Computed values

At the DFT-r2SCAN level, tetragonal AlBe7Cu [I41md, No. 109] (spin-orbit: if heavy) shows a phonon-limited resistivity at 300 K along the most conductive direction (r2SCAN, with any spin-orbit correction) of 9.61 μΩ·cm, a r2SCAN electrical resistivity anisotropy ratio (max/min, including any SOC correction) of 1.50, a r2SCAN Ziman electron-phonon resistivity at 77 K, SOC-corrected where applicable of 0.47 μΩ·cm, a temperature coefficient of the phonon-limited resistivity at 300 K of 0.511 % per K, a Drude momentum relaxation time of electrons at 300 K in r2SCAN, with any spin-orbit coupling correction included of 22.8 fs and a Drude plasma energy at the r2SCAN level, with any correction for the spin-orbit interaction of 4.45 eV.
According to Boltzmann equation in r2SCAN+U, monoclinic CuO [C2/c] (temperature: 300, grain: 50) (remark: without scattering by spins) has a κl,avg (300 K, phonon BTE, r2SCAN+U) of 53.54 W/(m K), a lowest directional κL at 300 K (r2SCAN+U, phonon BTE) of 33.99 W/(m K), a lattice thermal conductivity anisotropy κ_max/κ_min at 300 K (r2SCAN+U, BTE) of 2.03 and an average lattice thermal conductivity at 300 K for a grain size of 50 nm (r2SCAN+U) of 23.3 W/(m K). Experiment gives CuO (C2/c) a thermal conductivity of 13.5 W/(m K) (298 K).
According to r2SCAN+U, triclinic VCrGaO4Cl [P-1, No. 2] has an atomic volume of 13.0 Å^3/atom.
At the r2SCAN+rVV10 level, tetragonal Au2Ag3 [I4/mmm, No. 139] shows a crystallographic density Dx of 14.01 g/cc, an energy above the convex hull of competing phases of 8 meV/atom, an atomization energy per atom of 3.49 eV/atom and a N(EF) of 0.26 per eV per atom.
According to r2SCANh, triclinic Bi6CeO12 [P1, No. 1] has a computed min. direct gap of 2.34 eV, a computed band gap including spin-orbit coupling of 2.18 eV, a crystallographic density Dx of 8.90 g/cc and an energy above the convex hull of competing phases of 40 meV/atom.
According to DFT (LDA), rhombohedral Al4GaB6 [R-3m, No. 166] has a bulk modulus B of 151 GPa.
According to DFT-HSE06, orthorhombic In3CdAsSe4 [C2221, No. 20] has a smallest HSE06 direct gap between the first and second conduction bands near the band edge (up to 5 eV) of 1.55 eV.
According to DFT-r2SCAN, tetragonal CuNa2AsS4 [I-4, No. 82] has a net spin moment of 0.00 μB per atom.